Calculated properties

LDA predicts that hexagonal BeZn2OTe2 [P63mc, #186] has a mean atomic volume of 19.9 Å³ per atom.
r²SCAN gives orthorhombic ordered Mg0.4Cd0.4Hg0.2Te [Imm2, #44] (-1.6% (100) biaxial strain) a cell parameter a of 4.698 angstrom, a b-axis length of 22.73 angstrom, a cell length c of 6.387 angstrom, a mass per unit volume of 5.415 g/cm3, an average nearest-neighbor distance ⟨dNN⟩ of 2.791 angstrom and a smallest first-neighbour distance of mercury of 2.837 angstrom.
r²SCAN gives tetragonal Rb4OBr2 [I4/mmm, #139] (remark: without LO-TO splitting) a highest Γ-point phonon frequency of 250 cm^-1.
LDA predicts that hexagonal W2Ru3Pt3 [P-6m2, #187] has a DOS near EF (about ±0.2 eV) of 0.637 states/eV per atom.
AM05 gives trigonal LiTlS [P3m1, #156] (+2.25% [0001]/[1-100] shear strain) a calculated bandgap of 1.36 eV.
r²SCAN gives rhombohedral ordered Sc0.4In0.4Ga0.2N [R3m, #160] (remark: doubtful) a lattice thermal conductivity (κxx + κyy + κzz)/3 at 300 K of 4.726 W m⁻¹ K⁻¹, a lattice thermal conductivity parallel to c (300 K) of 3.170 W m⁻¹ K⁻¹ and a mean phonon thermal conductivity κph at 300 K, excluding phonon-isotope scattering of 4.732 W m⁻¹ K⁻¹.
GGA-PBEsol gives triclinic In2AsPSe6Te2 [P1, #1] a mass per unit volume of 5.046 g/cm3, an average nearest-neighbor distance ⟨dNN⟩ of 2.407 angstrom, a cell parameter a of 6.486 angstrom, a b-axis length of 6.792 angstrom, a cell length c of 8.144 angstrom and an In-site bond length averaged over the 4 nearest neighbours of 2.675 angstrom.
r²SCAN predicts that hexagonal NaGeSb [P63mc, #186] (+2% (0001) biaxial strain) has a lattice strain Δd/d0 of the (0001) planes of -1.543 %.